Calculated properties

Task: estimate the vdW-DF-cx result for cubic PbSc3S4 in #221 (remark: doubtful: it includes the strain energy of another functional's geometry).
Answer: alloy formation enthalpy from the Fm-3m parent compounds ScS and PbS 244.2 meV per atom

Q: What does vdW-DF-cx give for tetragonal PbScS2 in #123 (remark: doubtful: it includes the strain energy of another functional's geometry)?
A: The alloy formation enthalpy from the Fm-3m parent compounds ScS and PbS is 300.2 meV per atom.